Computed values

## rhombohedral SnK₂Si₃O₉ (R3)
an optimally tuned hybrid (PBE-based) results
SR exact-exchange weight from optimal tuning: 33.3 %
Wannier spread Ω of the orbital used for tuning: 0.88 Å²

## spinel magnesium scandium selenide
an optimally tuned hybrid (PBE-based) results
SR exact-exchange weight from optimal tuning: 36.9 %
Wannier spread Ω of the orbital used for tuning: 2.44 Å²

## NiAs-type BaO (P63/mmc)
an optimally tuned hybrid (PBE-based) results
SR exact-exchange weight from optimal tuning: 22.6 %
Wannier spread Ω of the orbital used for tuning: 1.77 Å²

## orthorhombic calcium metaplumbate (Pnma)
an optimally tuned hybrid (PBE-based) results
SR exact-exchange weight from optimal tuning: 19.5 %
Wannier spread Ω of the orbital used for tuning: 1.09 Å²

## cubic Cs3Sb (Fm-3m)
an optimally tuned hybrid (PBE-based) results
SR exact-exchange weight from optimal tuning: 27.0 %
Wannier spread Ω of the orbital used for tuning: 6.05 Å²

## tetragonal La₂SrTe₄ (I4̄2d)
an optimally tuned hybrid (PBE-based) results
SR exact-exchange weight from optimal tuning: 30.5 %
Wannier spread Ω of the orbital used for tuning: 3.55 Å²

## alpha-arsenic telluride (C2/m)
an optimally tuned hybrid (PBE-based) results
SR exact-exchange weight from optimal tuning: 18.7 %
Wannier spread Ω of the orbital used for tuning: 5.47 Å²

## cubic Ba₄SiP₄ (P4̄3n)
an optimally tuned hybrid (PBE-based) results
SR exact-exchange weight from optimal tuning: 22.8 %
Wannier spread Ω of the orbital used for tuning: 5.71 Å²

## MgTe (I-43m)
an optimally tuned hybrid (PBE-based) results
SR exact-exchange weight from optimal tuning: 46.3 %
Wannier spread Ω of the orbital used for tuning: 2.80 Å²

## rhombohedral InZnAsTe (R3m)
an optimally tuned hybrid (PBE-based) results
SR exact-exchange weight from optimal tuning: 30.8 %
Wannier spread Ω of the orbital used for tuning: 3.50 Å²

## wakefieldite (yttrium orthovanadate)
an optimally tuned hybrid (PBE-based) results
SR exact-exchange weight from optimal tuning: 22.9 %
Wannier spread Ω of the orbital used for tuning: 1.11 Å²

## rhombohedral W₃RhYO₁₂ (R3̄)
an optimally tuned hybrid (PBE-based) results
SR exact-exchange weight from optimal tuning: 18.0 %
Wannier spread Ω of the orbital used for tuning: 4.73 Å²